DFT results

PBE+D3(BJ) predicts that rock-salt ScSe (Fm-3m, no. 225) has a DOS near E_F (about ±0.2 eV) of 0.600 states/eV per atom, a mean carrier speed at the Fermi energy of 6.604 10⁵ m/s and an energy per atom referenced to the P-3m1 structure of -155.8 meV per atom.

r2SCAN+rVV10 predicts that HfZrN (Cmmm, no. 65) has a DOS at E_F of 0.415 states/eV per atom.